Calculated properties

formula & space group & method & remark & formation energy [eV/atom] \\
\hline
Au$_{7}$Al & I4/mmm, tetragonal & revTPSS & doubtful: it includes the strain energy of another functional's geometry & -0.1 \\
C$_{4}$H$_{4}$I$_{2}$ZnN$_{2}$ & C2/c, monoclinic & MACE-MPA-0 (machine-learned potential) & doubtful: it includes the strain energy of another functional's geometry & -0.1 \\